1. GdC$_{2}$ (#139): PET-OMATPES (a learned potential that was trained on r²SCAN), at its own relaxed structure and not DFT's cell volume per atom 14.5 Å³ per atom
2. Be2SiO4 (R-3): revTPSS formation energy from the elements -2.80 eV per atom [measured: formation enthalpy = -2146 kJ/mol (trigonal, 298 K)]
3. Al$_{2}$Gd (#227): optB88-vdW cell volume per atom 20.6 Å³ per atom
4. L12 Rh$_{3}$Ta: PET-OMATPES (a learned potential that was trained on r²SCAN), at its own relaxed structure and not DFT's formation energy from the elements -0.64 eV per atom